When a vacancy of Si next to interstitial H in 3C-SiC [F-43m] (3C polytype, charge 0, spin 3/2, about C3v symmetry, nucleus: H with 1 C at 1.10 Å, part of the defect, 2.54 Å from the atom with the most spin) is calculated with DFT-HSE06 (remark: a state with opposed spins is lower; not HSE06's ground state), the ¹H HFC Axx (principal value of smallest magnitude) is 1.29 MHz, the ¹H hyperfine parameter A2 (principal values ordered by magnitude) is 1.29 MHz and the ¹H A-tensor principal component of greatest magnitude is 9.54 MHz.
We ran DFT-HSE06 on an interstitial hydrogen atom next to a carbon-on-oxygen substitution in m-HfO2 (charge 0, spin 1/2, on the O site with 3 Hf at a mean 2.08 Å, about C1 symmetry, nucleus: H with 1 C at 1.10 Å and 1 Hf at 2.24 Å, part of the defect, 1.1 Å from the atom with the most spin) (remark: this charge is never the stable one) and found that its ¹H HFC Axx (principal value of smallest magnitude) is -5.43 MHz, its ¹H hyperfine parameter A2 (principal values ordered by magnitude) is -33.6 MHz and its ¹H A-tensor principal component of greatest magnitude is -67.7 MHz.
We ran DFT-HSE06 on an interstitial hydrogen atom in zincblende SiGe (an ordered alloy, charge 0, spin 1/2, about C3v symmetry, nucleus: H with 1 Si at 1.58 Å, part of the defect, 4.33 Å from the atom with the most spin) (remark: this charge is never the stable one; probably depends on the cell's size; sensitive to the k-mesh; rough, as it's sensitive to the k-mesh) and found that its ¹H HFC Axx (principal value of smallest magnitude) is 111 MHz, its ¹H hyperfine parameter A2 (principal values ordered by magnitude) is 111 MHz and its ¹H A-tensor principal component of greatest magnitude is 112 MHz.
We ran DFT-HSE06 on an interstitial hydrogen atom next to antisite nitrogen on the oxygen sublattice in sinoite (Si2N2O) (charge +1, spin 1/2, about Cs symmetry, nucleus: H with 1 N at 1.03 Å, part of the defect, 1.03 Å from the atom with the most spin) and found that its ¹H HFC Axx (principal value of smallest magnitude) is 1.48 MHz, its ¹H hyperfine parameter A2 (principal values ordered by magnitude) is -49.0 MHz and its ¹H A-tensor principal component of greatest magnitude is -78.0 MHz.